Computed values

Compound; Space group; Theory; Result
orthorhombic CuMg2AlTe4; No. 31; DFT-HSE06; "theoretical minimum direct band gap 2.56 eV; theoretical band gap including spin-orbit coupling 2.32 eV"
L11 PtAg; R-3m; DFT-r2SCAN; formation energy from the elements -0.08 eV/atom